When C11b HfPd2 (biaxially strained by +1.6% in the (001) plane) is calculated with DFT-PBE, the min. optical phonon freq. at Γ (imag. as negative) is 121.7 1/cm.